Simulation summary

Compound; Symmetry; System; Method; Remark; Result
Sn3SSe5; P31m; -; rev-vdW-DF2; -; energy of formation -0.37 eV/atom
(10-10) NaBaBi surface; P-62m; 22.3 Å thick film; PBE+D3(BJ); -; ionization energy 2.62 eV
CdHgS2; P3m1; (11-20) surface, 8.3 Å film; PBEsol; -; "mean distance to the nearest neighbour 2.477 Å; distance between the film's outermost nuclei 6.601 Å; shortest distance between two atoms 2.445 Å"
GaAl2Sb3; P3m1; Sb_{Al}^0 defect (site 4 of 4), simulation box of 36 atoms; r²SCAN; doubtful; "net spin moment of the cell 0.123 μB; largest spin moment on one atom 0.018 μB"